Simulation summary

Compound, Space group, Case, experimental value, Theory, Remark, Result
dolomite-type SrSnB2O6, R-3, (10-14) surface plane, -, band alignment in G0W0 (on r2SCAN's bands), about 0.9 eV more on a face of like energy, ionisation energy by G0W0 at the most stable face 8.77 eV; electron affinity by G0W0 1.78 eV
orthorhombic Sn2RuLa5, Pbam, -, -, r2SCAN+rVV10, -, shear modulus 25 GPa; Young's modulus 64 GPa
monoclinic WTi4C5, C2/m, -, -, r2SCAN, -, density 7.14 g/cm³; energy above competing phases 15 meV/atom; cohesive energy 7.31 eV/atom; states at Fermi level 0.25 per eV per atom
monoclinic Al2GaN3, Cm, -, -, "HSE06 with spin-orbit coupling where it matters, over all directions", -, electron effective mass 0.28 electron masses
orthorhombic AlHf4C2, Cmcm, (001) surface plane, -, PBEsol, -, surface energy 2.11 J/m²
tetragonal In2CuNaS4, I-4, -, -, HSE06, -, volume 24.0 Å³ per atom
cubic OsNbTa2, Fm-3m, (211) surface plane, -, r2SCAN, -, work function 3.96 eV
orthorhombic Ga4CaBaO8, Imm2, -, -, HSE06, -, magnetic moment 0.00 μB per atom
monoclinic Al24Zn3O40, Cm, -, -, r2SCAN, the magnetic order is undecided, magnetic moment 0.03 μB per atom
monoclinic V3CaO8, P21/m, (10-1) surface plane, -, r2SCAN+U, -, surface energy 0.46 J/m²
orthorhombic ZrCuRbTe3, Cmcm, -, -, r2SCANh, -, computed least direct gap 0.36 eV; density 5.53 g/cm³; energy above competing phases -25 meV/atom
Mg2Hg, Pnma, -, -, r2SCAN, -, magnetic moment 0.00 μB per atom
hexagonal boron nitride, P63/mmc, (0001) surface plane, -, r2SCAN+rVV10, -, ionization energy 5.77 eV
hexagonal Al3Zr2C4, P63/mmc, -, -, r2SCAN+rVV10, -, formation energy -0.63 eV per atom
gamma-CuBr, F-43m, -, formation enthalpy = -24.85 kcal/mol, r2SCAN, -, formation energy -0.33 eV per atom
trigonal Ca2SrSb2, P-3m1, -, -, HSEsol, -, computed band gap 1.65 eV
trigonal Zr6O, P-31m, (10-10) surface plane, -, r2SCAN, -, work function 3.04 eV
rhombohedral RuLa2Ba, R-3m, -, -, r2SCAN, -, formation energy -0.15 eV per atom
orthorhombic In4SeS5, Imma, -, -, r2SCAN, -, formation energy -0.76 eV per atom
monoclinic MnSb7As24Te48, Cm, -, -, r2SCAN+rVV10, -, volume 31.0 Å³ per atom
Hf5NiSn3, P63/mcm, (10-10) surface, -, r2SCAN, "on (10−10), O next to Hf, H to Hf and Sn", barrier to splitting adsorbed H2O in r2SCAN 0.40 eV; transition-state energy for splitting H2O in r2SCAN -0.535 eV
hexagonal AlTm2C, P63/mmc, -, -, r2SCAN, -, shear modulus 44 GPa; Young's modulus 110 GPa
HfZrN2, R-3m, -, -, LDA, -, shear modulus 172 GPa; Young's modulus 432 GPa
V3CrIr4, P4/mmm, (111) surface, -, r2SCAN, -, surface energy 2.77 J/m²